First-principles data

Formula; Space group; System; Method; Remark; Result
NiAl2; I4/mmm; (100) surface, 4.0 Å film; LDA; -; calculated electronic band gap 0.00 eV
rhombohedral Mg4Au2In; R-3m; point defect Vac_{Mg}⁰ (10-fold site), 28 atoms per supercell; PBEsol; -; DOS within ~0.4 eV of E_F 0.335 states/eV per atom
tetragonal MoO2; -; -; r²SCAN; -; magnetic moment per atom 0.67 μB/atom
LaPt5Sb; P-1; -; PBEsol; -; DOS within ~0.4 eV of E_F 0.533 states/eV per atom
hexagonal Hf4C2AsSe; P-6m2; (11-20) facet, 5.1 Å slab; HSE06; doubtful: it includes the strain energy of another functional's geometry; surface formation energy 2.29 J m⁻²
Ga4AlN3P2; C2; (100) surface, 7.7 Å film; PBEsol; doubtful: the cells may differ in a second way, such as a distortion that only some of them made, so their differences needn't come from the stated change; calculated electronic band gap 0.68 eV
Heusler ScCu2Al; -; point defect Al_{Cu}⁰, 32-atom cell, μ_i = μ_i(pure element); r²SCAN-L; doubtful: it includes the strain energy of another functional's geometry; E_f 0.23 eV
tetragonal Sr4SbAsBr2; I-4m2; -; SOGGA; doubtful; "mean high-frequency relative permittivity 7.254; orientationally averaged refractive index in the long-wavelength limit 2.693"
Ca5Ir3O12; P-62m; Li substituting for Ca (6-fold site), 1 in 10; SevenNet-l3i5 (machine-learned potential); -; energy of substitution 3.39 eV
Ag6TaNbS8; P-4m2; neutral Nb-on-Ag antisite (site 2 of 3), 32-atom cell; HISS; -; calculated HOMO-LUMO gap 1.611 eV
Pb5SSe2Te2; C2/m; (010) surface, 8.8 Å film; r²SCAN; -; surface formation energy 0.27 J m⁻²
rhombohedral NiAgCu2; R-3m; -; PET-OMat-S (machine-learned potential); -; compression modulus 136 GPa
orthorhombic Sr2Mg5Ag5; Pmmm; -; SevenNet-0 (machine-learned potential); -; enthalpy of formation -0.25 eV/atom
orthorhombic Cu3AgO4; Fmmm; -; HSE06; -; compression modulus 137 GPa
monoclinic InCu3Au4Sn4; C2/m; -; HISS; -; DOS within ~0.4 eV of E_F 0.281 states/eV per atom
tetragonal MgLa2Si2; P4/mbm; point defect Ce_{La}, substitution level 1/12; r²SCAN; doubtful: it includes the strain energy of another functional's geometry; energy of substitution 0.28 eV
PtCu3; Pm-3m; Lu substituting for Pt, 1 in 8; PBEsol; -; energy of substitution 0.27 eV
trigonal YSc2S3; P-3m1; (11-20) facet, 7.4 Å slab; LDA; -; calculated electronic band gap 0.00 eV
AuSnBi; F-43m; (110) surface, 12.1 Å film; vdW-DF-cx; -; calculated electronic band gap 0.00 eV
tetragonal Ti4Fe5Al; P4/mmm; point defect Vac_{Ti}⁰ (14-fold site), 40-atom cell, μ_i = μ_i(pure element); r²SCAN; -; E_f 4.05 eV
CuAuSn; F-43m; -; PBEsol; -; DOS within ~0.4 eV of E_F 0.348 states/eV per atom
orthorhombic Hg5O4Br2; Ibam; point defect Br_{Hg}⁰ (site 3 of 3), 44-atom cell, μ_i = μ_i(pure element); MACE-MPA-0 (machine-learned potential); -; E_f 1.33 eV
tetragonal PbTiO3; P4mm; -; HSE06; doubtful: it relaxed to a cell whose proportions differ from the given one's by over 8%; calculated electronic band gap 3.16 eV
tetragonal Co9B2Ge4; I-42m; point defect O_{i}⁰, 30 atoms per supercell; r²SCAN+rVV10; -; "DOS within ~0.4 eV of E_F 0.495 states/eV per atom; spin polarization around the Fermi energy -25.24 %; net spin magnetization integrated over the cell 14.96 Bohr magnetons; maximum atom-resolved spin moment 1.306 Bohr magnetons"